Compound, Space group, Case, Functional, Remark, Result, experimental value
Co₂₁B₆Sn₂, Fm3̄m, -, DFT-PBEsol, -, formation energy -0.22 eV atom⁻¹, -
Ti₂Mo₅Co, Pmmm, under uniaxial strain of +3% in the [100] direction, PET-OMat-S (machine-learned potential), -, V/N 15.3 A^3/atom, -
Nb₆WPd, I4/mmm, -, AM05, -, density of states N(E) averaged over approximately EF ± 0.2 eV 0.767 states/eV per atom, -
SbIn3S4Te2, Cm, +0.8% uniaxial strain along [001], DFT-PBEsol, -, theoretical minimum direct band gap 1.465 eV, -
TiTaMn₄, F4̄3m, -, DFT-r2SCAN, doubtful, formation energy -0.06 eV atom⁻¹, -
CrCo₄Rh₂Pd, P4̄m2, -, PBEsol+DMFT, -, largest lasting magnetic moment of any d shell in the paramagnetic regime 0.906 μB; largest instantaneous d-shell moment m_inst 2.189 μB; m*/m_band 1.909, -
BaZnCdGa₂, Imm2, in the BaZnInGa₂ lattice, DFT-HSE06, -, B0 44 GPa, -
BaPbRuGe₂, I4mm, -, SevenNet-l3i5 (machine-learned potential), -, shear modulus (VRH average) 17.32 GPa; E_VRH 47.90 GPa; single-crystal elastic constant C11 106.9 GPa; single-crystal elastic constant C12 51.94 GPa; single-crystal elastic constant C13 54.62 GPa; single-crystal elastic constant C33 82.00 GPa, -
CSe₂, Pbcn, -, r²SCAN+rVV10, -, theoretical bandgap 2.22 eV, -
Hg₃Zn₂S₅, I4̄m2, +1% axial strain along [001] at fixed cross-section, MS0, -, theoretical bandgap 0.53 eV, -
PbCd₄Se₅, I4̄, -, GW (G0W0@PBE), -, theoretical bandgap 2.21 eV, -
Hf₂TaSi₂Ge, Cmmm, -, optB88-vdW, doubtful: it includes the strain energy of another functional's geometry, formation energy -0.30 eV atom⁻¹, -
Ni3ZnAl2, P4/mmm, -, HSE12, -, density of states N(E) averaged over approximately EF ± 0.2 eV 0.255 states/eV per atom, -
Ta, Cccm, -, rMS-RPBEl, -, theoretical bandgap 0.00 eV, "Ta (Im-3m): band gap 0 eV (a metal, no gap)"
C4H6I2N2Zn, Cmcm, at 0.5 GPa, SevenNet-0+D3(BJ) (machine-learned potential), without LO-TO splitting, highest Γ-point phonon frequency 3154 cm⁻¹, -
Ge₃Si₃C₂, Pmm2, under uniaxial strain of -3.6% in the [001] direction, DFT-r2SCAN, doubtful: the gap is so narrow that the bands may be crossed or inverted, theoretical minimum direct band gap 0.026 eV, -
AlSBr, P2₁/m, -, r²SCAN+D3(BJ), -, shear modulus (VRH average) 8.49 GPa; E_VRH 21.49 GPa; Poisson's ratio (Hill) 0.265, -
HfAuF6, Fm-3m, -, PET-MAD-S 1.6 (machine-learned potential), -, V/N 19.4 A^3/atom, -
Ag₂CuSn₂, C2/m, in the Ag₂CuAl₂ lattice, DFT-PBEsol, -, density of states N(E) averaged over approximately EF ± 0.2 eV 0.289 states/eV per atom, -
Ti₃Fe₂Pt, P4/mmm, -, DFT-PBEsol, -, softest optical mode frequency at q = 0 (negative if unstable) 66.89 cm⁻¹, -
Ge₂Zn₂S₃Te, Cm, in the Ge₂Sn₂S₃Te lattice, DFT-HSE06, -, theoretical minimum direct band gap 1.372 eV, -
BaV₂HfO₆, P4/mmm, -, SevenNet-l3i5 (machine-learned potential), -, V/N 12.0 A^3/atom, -
BiGa₂AlN₄, I4̄, -, DFT-PBEsol, doubtful: the cell is unstable against strain in DFT, single-crystal elastic constant C11 222.5 GPa; single-crystal elastic constant C12 122.9 GPa; single-crystal elastic constant C13 128.5 GPa; single-crystal elastic constant C33 189.8 GPa; single-crystal elastic constant C44 -1.68 GPa, -
Sr₂IrCd₂, C2/m, -, DFT-HSE06, -, density of states N(E) averaged over approximately EF ± 0.2 eV 0.379 states/eV per atom, -